When an O atom (neighbours Ga at 1.83 Å (which has 3 O), Ga at 1.84 Å (4 O), Zn at 2.03 Å (4 O); 3.08 Å from the defect) at an O vacancy holding one H (charge 0; as H on metal; the missing O was bonded to 1 In, 1 Ga and 1 Zn; nearest metals In at 1.5 Å, Ga at 1.8 Å, Zn at 2.2 Å, Zn at 3.4 Å and Zn at 3.5 Å) in a-InGaZnO4 at a low density of 5.24 g/cm³ is calculated with LAK on r2SCAN geometries (remark: not checked against measurements; a learned potential made the glass; this form is never the stable one in HSE06), the A_iso(¹⁷O) is -82.0 MHz, the principal ¹⁷O hyperfine coupling constant of smallest magnitude is -71.0 MHz, the ¹⁷O HFC tensor principal value of intermediate magnitude is -71.0 MHz and the largest-magnitude principal component of the oxygen-17 hyperfine interaction is -103 MHz. We ran LAK on r2SCAN geometries on an O atom (neighbours Zn at 1.94 Å (which has 4 O), Zn at 1.96 Å (4 O), In at 2.10 Å (6 O); 3.28 Å from the defect) at an O vacancy holding one H (charge 0; as H on metal; the missing O was bonded to 2 In and 2 Zn; nearest metals In at 1.7 Å, In at 2.1 Å, Zn at 2.5 Å, Zn at 2.7 Å and Zn at 2.9 Å) in amorphous 5:1:6 indium-gallium-zinc oxide (remark: not checked against measurements; a learned potential made the glass; it may ionize in a larger cell; this form is never the stable one in HSE06) and found that its A_iso(¹⁷O) is -32.2 MHz, its principal ¹⁷O hyperfine coupling constant of smallest magnitude is -24.2 MHz, its ¹⁷O HFC tensor principal value of intermediate magnitude is -24.3 MHz and its largest-magnitude principal component of the oxygen-17 hyperfine interaction is -48.0 MHz. We ran LAK on r2SCAN geometries on an O atom (neighbours Ga at 1.86 Å (which has 3 O), Zn at 2.00 Å (4 O), Zn at 2.05 Å (5 O), In at 2.13 Å (5 O); 3.58 Å from the defect) at an O vacancy holding one H (charge 0; as H on metal; the missing O was bonded to 1 In and 2 Ga; nearest metals Ga at 1.7 Å, Ga at 1.9 Å, In at 2.4 Å, Ga at 3.4 Å and Zn at 3.5 Å) in amorphous 1:4:1 indium-gallium-zinc oxide (remark: not checked against measurements; a learned potential made the glass; it may ionize in a larger cell; this form is never the stable one in HSE06) and found that its A_iso(¹⁷O) is -72.5 MHz, its principal ¹⁷O hyperfine coupling constant of smallest magnitude is -63.3 MHz, its ¹⁷O HFC tensor principal value of intermediate magnitude is -63.4 MHz and its largest-magnitude principal component of the oxygen-17 hyperfine interaction is -90.8 MHz. When an O atom (neighbours Ga at 1.79 Å (which has 4 O), Zn at 1.93 Å (5 O), In at 2.02 Å (4 O); 2.49 Å from the defect) at an O vacancy with one H 2.4 Å away (charge 0; as H on metal; the missing O was bonded to 2 In, 1 Ga and 1 Zn; the metals nearest to the vacant site are In at 2.0 Å, In at 2.1 Å, Ga at 2.2 Å, Zn at 2.5 Å and Zn at 3.6 Å) in amorphous 1:3:2 indium-gallium-zinc oxide is calculated with LAK on r2SCAN geometries (remark: not checked against measurements; a learned potential made the glass; this form is never the stable one in HSE06), the A_iso(¹⁷O) is -32.3 MHz, the principal ¹⁷O hyperfine coupling constant of smallest magnitude is -22.2 MHz, the ¹⁷O HFC tensor principal value of intermediate magnitude is -22.4 MHz and the largest-magnitude principal component of the oxygen-17 hyperfine interaction is -52.2 MHz. We ran HSE06 on r2SCAN geometries on an O atom (neighbours In at 2.09 Å (which has 4 O), In at 2.15 Å (5 O), In at 2.20 Å (4 O); 2.6 Å from the defect) at an O vacancy with one H 2.6 Å away (charge 0; as H on metal; the missing O was bonded to 3 In and 1 Zn; the metals nearest to the vacant site are In at 1.8 Å, Zn at 1.9 Å, In at 2.2 Å, In at 2.7 Å and In at 3.4 Å) in a-InZnO (In:Zn = 2:1) (remark: not checked against measurements; a learned potential made the glass; the structure isn't a minimum in HSE06; it may ionize in a larger cell; this form is never the stable one in HSE06) and found that its A_iso(¹⁷O) is -35.1 MHz, its principal ¹⁷O hyperfine coupling constant of smallest magnitude is -24.0 MHz, its ¹⁷O HFC tensor principal value of intermediate magnitude is -24.5 MHz and its largest-magnitude principal component of the oxygen-17 hyperfine interaction is -56.7 MHz. When an O atom (neighbours Zn at 1.92 Å (which has 3 O), Zn at 1.95 Å (4 O), Zn at 1.97 Å (4 O), Zn at 2.10 Å (4 O); 2.84 Å from the defect) at an O vacancy holding one H (charge 0; as H on metal; the missing O was bonded to 4 Zn; nearest metals Zn at 1.5 Å, Zn at 1.6 Å, Zn at 1.8 Å, Zn at 2.4 Å and Zn at 3.5 Å) in amorphous Ga-Zn oxide (Ga:Zn = 1:2) is calculated with DFT (r2SCAN) (remark: not checked against measurements; a learned potential made the glass; this form is never the stable one in HSE06), the A_iso(¹⁷O) is -45.5 MHz, the principal ¹⁷O hyperfine coupling constant of smallest magnitude is -34.3 MHz, the ¹⁷O HFC tensor principal value of intermediate magnitude is -34.4 MHz and the largest-magnitude principal component of the oxygen-17 hyperfine interaction is -67.7 MHz. When an O atom (neighbours Ga at 1.79 Å (which has 3 O), Ga at 1.84 Å (5 O), Ga at 2.22 Å (5 O); 4.27 Å from the defect) at an O vacancy holding one H (charge 0; as H on metal; the missing O was bonded to 4 Ga; nearest metals Ga at 1.9 Å, Ga at 2.1 Å, Ga at 2.5 Å, Ga at 2.5 Å and Ga at 2.6 Å) in a-InGaO (In:Ga = 1:5) is calculated with HSE06 on r2SCAN geometries (remark: not checked against measurements; a learned potential made the glass; it may ionize in a larger cell; this form is never the stable one in HSE06), the A_iso(¹⁷O) is -75.9 MHz, the principal ¹⁷O hyperfine coupling constant of smallest magnitude is -66.2 MHz, the ¹⁷O HFC tensor principal value of intermediate magnitude is -66.7 MHz and the largest-magnitude principal component of the oxygen-17 hyperfine interaction is -94.7 MHz. We ran HSE06 on r2SCAN geometries on an O atom (neighbours Ga at 1.88 Å (which has 3 O), Ga at 1.88 Å (4 O), In at 2.17 Å (4 O); 5.83 Å from the defect) at an O vacancy (charge +1; the missing O was bonded to 2 Ga and 1 Zn; nearest metals Ga at 1.9 Å, Zn at 2.3 Å, Ga at 2.4 Å, Zn at 3.1 Å and Ga at 3.5 Å) in amorphous In-Ga-Zn oxide (In:Ga:Zn = 1:1:2) (remark: not checked against measurements; a learned potential made the glass; this form is never the stable one in HSE06) and found that its A_iso(¹⁷O) is -111 MHz, its principal ¹⁷O hyperfine coupling constant of smallest magnitude is -101 MHz, its ¹⁷O HFC tensor principal value of intermediate magnitude is -101 MHz and its largest-magnitude principal component of the oxygen-17 hyperfine interaction is -131 MHz. We ran DFT (r2SCAN) on an O atom (neighbours Ga at 1.88 Å (which has 4 O), Ga at 1.92 Å (3 O), Ga at 2.04 Å (5 O); 3.17 Å from the defect) at an O vacancy holding one H (charge 0; as H on metal; the missing O was bonded to 1 Ga and 2 Zn; nearest metals Zn at 1.6 Å, Ga at 1.9 Å, Zn at 1.9 Å, Ga at 3.3 Å and Ga at 3.4 Å) in amorphous Ga-Zn oxide (Ga:Zn = 1:1) (remark: not checked against measurements; a learned potential made the glass; this form is never the stable one in HSE06) and found that its A_iso(¹⁷O) is -44.3 MHz, its principal ¹⁷O hyperfine coupling constant of smallest magnitude is -33.9 MHz, its ¹⁷O HFC tensor principal value of intermediate magnitude is -34.3 MHz and its largest-magnitude principal component of the oxygen-17 hyperfine interaction is -64.9 MHz. We ran HSE06 on r2SCAN geometries on an O atom (neighbours Ga at 1.95 Å (which has 5 O), In at 2.17 Å (4 O), In at 2.26 Å (5 O), In at 2.34 Å (6 O); 2.74 Å from the defect) at an O vacancy holding one H (charge 0; as H on metal; the missing O was bonded to 2 In and 2 Ga; nearest metals Ga at 2.0 Å, In at 2.1 Å, Ga at 2.2 Å, In at 2.2 Å and Zn at 3.4 Å) in amorphous 2:3:1 indium-gallium-zinc oxide (remark: not checked against measurements; a learned potential made the glass; it may ionize in a larger cell; this form is never the stable one in HSE06) and found that its A_iso(¹⁷O) is -66.3 MHz, its principal ¹⁷O hyperfine coupling constant of smallest magnitude is -54.4 MHz, its ¹⁷O HFC tensor principal value of intermediate magnitude is -54.8 MHz and its largest-magnitude principal component of the oxygen-17 hyperfine interaction is -89.8 MHz. We ran LAK on r2SCAN geometries on an O atom (neighbours Ga at 1.83 Å (which has 3 O), Zn at 1.96 Å (4 O), In at 2.12 Å (5 O); 3.17 Å from the defect) at an O vacancy holding one H (charge 0; as H on metal; the missing O was bonded to 2 Ga and 1 Zn; nearest metals Ga at 1.7 Å, Zn at 1.9 Å, Ga at 2.3 Å, Zn at 3.0 Å and In at 3.4 Å) in amorphous In-Ga-Zn oxide (In:Ga:Zn = 2:1:2) (remark: not checked against measurements; a learned potential made the glass; it may ionize in a larger cell; this form is never the stable one in HSE06) and found that its A_iso(¹⁷O) is -65.6 MHz, its principal ¹⁷O hyperfine coupling constant of smallest magnitude is -56.1 MHz, its ¹⁷O HFC tensor principal value of intermediate magnitude is -56.8 MHz and its largest-magnitude principal component of the oxygen-17 hyperfine interaction is -83.7 MHz. We ran DFT (r2SCAN) on an O atom (neighbours In at 2.06 Å (which has 5 O), In at 2.07 Å (5 O), In at 2.14 Å (5 O); 1.8 Å from the defect) at an O vacancy with one H 3.2 Å away (charge 0; as H on metal; the missing O was bonded to 4 In; the metals nearest to the vacant site are In at 1.9 Å, In at 2.0 Å, In at 2.4 Å, In at 3.8 Å and In at 3.8 Å) in a-InGaO (In:Ga = 3:1) (remark: not checked against measurements; a learned potential made the glass; it may ionize in a larger cell; this form is never the stable one in HSE06) and found that its A_iso(¹⁷O) is -46.8 MHz, its principal ¹⁷O hyperfine coupling constant of smallest magnitude is -40.5 MHz, its ¹⁷O HFC tensor principal value of intermediate magnitude is -41.2 MHz and its largest-magnitude principal component of the oxygen-17 hyperfine interaction is -58.6 MHz. When an O atom (neighbours Zn at 1.97 Å (which has 4 O), Zn at 2.04 Å (4 O), Zn at 2.04 Å (4 O), In at 2.26 Å (5 O); 2.97 Å from the defect) at an O vacancy with one H 2.4 Å away (charge 0; as H on metal; the missing O was bonded to 2 In and 1 Zn; the metals nearest to the vacant site are In at 1.8 Å, Zn at 1.8 Å, In at 2.4 Å, In at 3.1 Å and Zn at 3.7 Å) in a-InZnO (In:Zn = 1:2) is calculated with LAK on r2SCAN geometries (remark: not checked against measurements; a learned potential made the glass; this form is never the stable one in HSE06), the A_iso(¹⁷O) is -45.2 MHz, the principal ¹⁷O hyperfine coupling constant of smallest magnitude is -31.4 MHz, the ¹⁷O HFC tensor principal value of intermediate magnitude is -31.9 MHz and the largest-magnitude principal component of the oxygen-17 hyperfine interaction is -72.2 MHz. When an O atom (neighbours Ga at 1.84 Å (which has 4 O), Ga at 1.93 Å (5 O), Ga at 1.96 Å (3 O); 3.06 Å from the defect) at an O vacancy with one H 3.7 Å away (charge 0; as H on metal; the missing O was bonded to 3 Ga; the metals nearest to the vacant site are Ga at 1.8 Å, Ga at 1.9 Å, In at 2.7 Å, Ga at 2.9 Å and Ga at 3.8 Å) in a-InGaO (In:Ga = 1:2) is calculated with LAK on r2SCAN geometries (remark: not checked against measurements; a learned potential made the glass; this form is never the stable one in HSE06), the A_iso(¹⁷O) is -67.0 MHz, the principal ¹⁷O hyperfine coupling constant of smallest magnitude is -58.1 MHz, the ¹⁷O HFC tensor principal value of intermediate magnitude is -58.2 MHz and the largest-magnitude principal component of the oxygen-17 hyperfine interaction is -84.8 MHz. We ran DFT (r2SCAN) on an O atom (neighbours Zn at 2.05 Å (which has 4 O), Zn at 2.10 Å (4 O), In at 2.13 Å (3 O), In at 2.16 Å (5 O); 3.5 Å from the defect) at an O vacancy holding one H (charge 0; as H on metal; the missing O was bonded to 3 In and 1 Zn; nearest metals In at 1.9 Å, In at 2.4 Å, Zn at 2.5 Å, In at 2.6 Å and Zn at 3.6 Å) in amorphous 4:2:3 indium-gallium-zinc oxide (remark: not checked against measurements; a learned potential made the glass; it may ionize in a larger cell; this form is never the stable one in HSE06) and found that its A_iso(¹⁷O) is -56.3 MHz, its principal ¹⁷O hyperfine coupling constant of smallest magnitude is -45.2 MHz, its ¹⁷O HFC tensor principal value of intermediate magnitude is -45.7 MHz and its largest-magnitude principal component of the oxygen-17 hyperfine interaction is -78.0 MHz. We ran DFT (r2SCAN) on an O atom (neighbours Ga at 1.89 Å (which has 3 O), Ga at 1.89 Å (4 O), Ga at 1.97 Å (5 O); 2.98 Å from the defect) at an O vacancy holding one H (charge 0; as H on metal; the missing O was bonded to 3 Ga; nearest metals Ga at 1.8 Å, Ga at 2.3 Å, Ga at 2.8 Å, Ga at 3.1 Å and Ga at 3.6 Å) in amorphous Ga2O3 (remark: not checked against measurements; a learned potential made the glass; this form is never the stable one in HSE06) and found that its A_iso(¹⁷O) is -72.0 MHz, its principal ¹⁷O hyperfine coupling constant of smallest magnitude is -57.0 MHz, its ¹⁷O HFC tensor principal value of intermediate magnitude is -57.0 MHz and its largest-magnitude principal component of the oxygen-17 hyperfine interaction is -101 MHz.